First-principles data

the reaction RuCl2(CO)3* + Zn* → RuCl(CO)3* + ZnCl* on Ru(0001) precovered with 15.7 Zn per nm² (slab area 1.59 × 10⁻¹⁴ cm² per cell) was studied in optB88-vdW//rev-vdW-DF2 (remark: the same calculation in rev-vdW-DF2 missed its lab check on clean surfaces' barriers; the clean surface's cell may differ in width; the clean surface's value is doubtful; it binds differently on the clean surface), where its energy of the transition state less that on the clean surface, both relative to the gas equals 3.09 eV.
the reaction Rh(acac)(cod)* → Rh(cyclo[CH2CH2CHCHCH2CHCHCH])(acac)* + H* on Rh(211) precovered with 7.9 NH per nm² (1.78 nm² cell, acac: acetylacetonate, cod: 1,5-cyclooctadiene) was studied in RPBE//rev-vdW-DF2 (remark: the surface itself rearranges; the clean surface was searched harder than the layer; it binds differently on the clean surface), where its energy of the transition state less that on the clean surface, both relative to the gas equals 1.81 eV.